DFT results

Br3 Te1 (space group Cm) by rVV10 → lowest optical phonon at the zone centre (negative if imaginary) 32.12 cm⁻¹
Ni1 Si2 Zr2 (space group Immm) by MACE-MPA-0 (machine-learned potential) → lowest optical phonon at the zone centre (negative if imaginary) 114.9 cm⁻¹